Calculated properties

| Compound | Space group | Case | Theory | Remark | Conduction-band effective mass [m₀] |
|---|---|---|---|---|---|
| Ga2In2SSe3 | Pm | sheet, 1L | mTASK | - | 0.26 |
| SrGeOSe2 | P212121 | - | HISS | - | 0.32 |
| BaSrGe2N4 | I-4 | - | LMBJ | - | 0.39 |
| BeTlSbCl6 | P3 | - | HSE06 | - | 1.33 |
| GeC7 | Cm | - | LDA | - | 0.41 |
| pyrochlore Zr2Lu2O7 | Fd-3m | - | PBEsol | - | 0.54 |
| GaInK2Te4 | I-4 | - | PBEsol | - | 0.23 |
| Al4PbBaO8 | Pm | - | r2SCAN | doubtful | 4.23 |
| BiSbSeTe2 | P2/m | - | r²SCAN+D3(BJ) | - | 0.10 |
| Y2CI2 | P-3m1 | - | rVV10 | - | 0.44 |
| Pb2Bi3LaSn2O12 | R3 | - | r2SCAN | - | 1.12 |
| PbCa2Br6 | P-31m | - | r²SCAN+rVV10 | - | 0.72 |